crystal	system	theory	remark	⁷¹Ga QCC (C_Q) [MHz]
low-density amorphous InGaZnO₄ (5.53 g/cm³)	Ga atom (bonded to 5 O; 2.97 Å from the defect) at an O vacancy holding one H (charge -1; as H on metal; the missing O was bonded to 3 In and 1 Ga; nearest metals Ga at 1.9 Å, In at 2.6 Å, In at 2.7 Å, In at 3.1 Å and Ga at 3.2 Å)	LAK on r²SCAN geometries	such values missed their lab check; a learned potential made the glass; metals trap two of the electrons, and in HSE06 such forms are almost never as stable as charge +1; includes a lasting rearrangement of the glass	24.2